DFT results

Formula; Space group; Case; Method; Remark; Result
zirconium titanate; C2/m, #12; (001) slab, 14.4 Å film; r2SCAN; -; "mean distance to the nearest neighbour 1.928 Å; distance between the film's outermost nuclei 14.56 Å; shortest distance between two atoms 1.813 Å"
AlAg6; R-3, #148; neutral missing Ag atom (VAg), 28-atom cell; HSE06; -; density of states within about 0.4 eV of the Fermi level 0.248 states/eV per atom
K2PbZrSe4; P2/m; Rb substituting for K (site 1 of 2), 1 in 8; LDA; doubtful: it includes the strain energy of another functional's geometry; substitution energy -0.1 eV
Ti2PSe2; R-3m, #166; -; HSE06+D3(BJ); doubtful: it includes the strain energy of another functional's geometry; formation energy -1.3 eV/atom
silver(I) selenide; Pnma, #62; (010) slab, 9.6 Å film; PBEsol; -; surface energy 0.2 J/m2
Zn6Ir2Mg; R-3m, #166; (11-20) slab, 10.9 Å film; PBEsol; -; work function 4.0 eV
AlGaIn6N8; Cm, #8; neutral missing N atom (VN) (site 4 of 8), 32-atom cell; PBEsol; doubtful; "net spin moment of the cell 0.098 μB; largest spin moment on one atom 0.005 μB"
RuAgCu2; P3m1; (11-20) surface, 4.0 Å film; HSE06; -; net magnetic moment 0.4 μB/atom
In31V; I4/mmm, #139; -; PBEsol+DMFT; -; "largest lasting moment of a d shell in the paramagnet 3.456 μB; largest instantaneous moment of a d shell 3.618 μB"
Ga4CuNi3Ca2; P-4m2, #115; neutral missing Ni atom (VNi) (4-fold site), 30-atom cell; LDA; -; density of states within about 0.4 eV of the Fermi level 0.549 states/eV per atom
ZnPd2CoSc4; R-3m, #166; (10-10) slab, 5.3 Å film; HSE06; doubtful: it includes the strain energy of another functional's geometry; surface energy 1.5 J/m2
MgCd2HgTe4; R3m; -; PET-OMat-S (machine-learned potential); -; lowest optical phonon at the zone centre (negative if imaginary) 21.35 cm⁻¹
SrHgSn; Cmc21; neutral Hg vacancy, 24-atom cell, from the pure elements; r2SCAN; -; formation energy 1.1 eV
PbSrTeO6; P312, #149; neutral H interstitial (H_{i}), 27-atom cell, from the pure elements; AM05; doubtful: it includes the strain energy of another functional's geometry; formation energy -0.2 eV
In2PtCa8; C2/m, #12; (001) slab, 20.2 Å film; HSE06; -; work function 2.9 eV
AlSc2N; P6_3/mmc, #194; C dopant on a N site (CN), 25% C; HSEsol; -; density of states within about 0.4 eV of the Fermi level 0.374 states/eV per atom
Sn2GaTi6; P31m, #157; neutral C interstitial (C_{i}), 27-atom cell; HSE06; -; density of states within about 0.4 eV of the Fermi level 0.555 states/eV per atom
Hf3Ti4N7; R-3m; C substituting for N (site 1 of 4), 14.3% C; r2SCAN; -; "lattice constant a 3.110 Å; lattice constant c 52.85 Å; mean distance from the doped site to its 6 nearest neighbours 2.200 Å; change in volume per atom 0.964 %"
LiBaBiCl6; P312; -; r2SCAN; doubtful; hole mass (harmonic mean over directions) 2.923 m_e
WTa4C5; -; (100) film, about 14 Å thick ({211} on the underlying cubic axes), with V for the outermost Ta; HISS; doubtful; work function 4.3 eV
Al2GaAsSb2; I-4m2, #119; (100) slab, 8.5 Å film; HISS; -; calculated band gap 1.5 eV
B2 RuTi; Pm-3m, #221; La dopant on a Ti site (LaTi), 12.5% La; r²SCAN+SOC; -; density of states within about 0.4 eV of the Fermi level 0.377 states/eV per atom
SnPt7; Fm-3m, #225; -; WC; -; density of states within about 0.4 eV of the Fermi level 0.991 states/eV per atom
Zn4Pt2Sr; P4_2/mnm, #136; -; r²SCAN+SOC; -; density of states within about 0.4 eV of the Fermi level 0.280 states/eV per atom
VMgO3; Cmcm, #63; -; DD-PBE0; -; net magnetic moment 0.2 μB/atom
Rh2ZnIn5; P42/m; -; r²SCAN+D3(BJ)-ATM+SOC; -; density of states within about 0.4 eV of the Fermi level 0.312 states/eV per atom
MoNbTaP3; Amm2, #38; neutral missing P atom (VP) (next to 2 Nb and 4 Ta), 30-atom cell, from the pure elements; PBEsol; -; formation energy 4.4 eV
Ni5Fe2Cr; I4/mmm, #139; neutral Fe on the Ni site (FeNi) (next to 4 Fe and 8 Ni), 32-atom cell, from the pure elements; PBEsol; doubtful; formation energy 0.1 eV
MoCo3; Pmmn; (100) surface, 6.0 Å film; optPBE-vdW; doubtful: it includes the strain energy of another functional's geometry; surface energy 2.7 J/m2
ZnIr4La2Ge3; P-4m2, #115; Hg dopant on a Zn site (HgZn), 1 in 4; N12; -; density of states within about 0.4 eV of the Fermi level 0.567 states/eV per atom
Y2MnNiO6; C2/m; neutral Mn-on-Y antisite, 40-atom cell; PBEsol; -; "net spin moment of the cell 24 μB; largest spin moment on one atom 3.311 μB"
Ga2PSb; Cm, #8; (010) slab, 6.1 Å film; HSE06; -; electron affinity 4.6 eV